Computed values

| Compound | Case | Theory | Remark | Core-level Cl 2p3/2 binding-energy shift (relative to Cl bonded to Ta in gaseous TaCl5, a mean over 5 such atoms) [eV] |
|---|---|---|---|---|
| unpassivated silicon (100) in the p(2×2) tilted-dimer structure | Cl atom (in Cl4Ta; bonded to Ta, and to Si of the surface) of reacted TaCl5 (split into Cl4Ta (on Si) and Cl (on Si)), at a coverage of 0.85/nm² | PBEsol ΔSCF on r2SCAN+rVV10 geometries | not checked against measurements; other products may be lower | -1.42 |